{"compound": "trigonal In2Sc4O9", "space_group": "P-3c1", "method": "r2SCAN, of the electrons alone, at long wavelengths", "birefringence δ": 0.065, "refraction index": 2.081}
{"compound": "orthorhombic cadmium orthogermanate", "space_group": "Pnma", "method": "HSE06, of the electrons alone, at long wavelengths", "birefringence δ": 0.026, "refraction index": 1.769}